According to HSE06, the H–Ga complex (H_i–Ga_Al) in sapphire (alumina) (charge 0, spin 1/2, about C3 symmetry, nucleus: Al with 6 O at 1.85 to 1.98 Å, 3.67 Å from the atom with the most spin, mean of 3 alike, the lower in isotropic coupling's size of 2 such) (remark: this charge is never the stable one; the isotropic part lacks core polarization) has a principal ²⁷Al hyperfine coupling of smallest magnitude of 1.36 MHz, an intermediate-magnitude principal value of the ²⁷Al hyperfine tensor of 1.59 MHz and a largest-magnitude principal component of A(²⁷Al) of 3.18 MHz.
According to HSE06, the vacancy–Ga complex (V_Al–Ga_Al) in w-aluminum nitride (charge 0, spin 3/2, about Cs symmetry, nucleus: Al with 4 N at 1.86 to 1.89 Å, 3.76 Å from the atom with the most spin, mean of 2 alike) (remark: the isotropic part lacks core polarization) has a principal ²⁷Al hyperfine coupling of smallest magnitude of -7.40 MHz, an intermediate-magnitude principal value of the ²⁷Al hyperfine tensor of -8.68 MHz and a largest-magnitude principal component of A(²⁷Al) of -8.76 MHz.